crystal & system & theory & remark & ⁶⁷Zn quadrupole coupling constant (C_Q) [MHz] \\
\hline
InGaZnO$_{4}$ (amorphous) & Zn atom (bonded to 5 O; 2.76 Å from the defect) at interstitial H (charge -1; as H on metal; nearest metals Zn at 1.7 Å, In at 1.8 Å, Zn at 2.8 Å, In at 2.8 Å and Ga at 2.9 Å) & HSE06 on r2SCAN geometries & such values missed their lab check; a learned potential made the glass; usually not the lowest form at this charge & -12.1 \\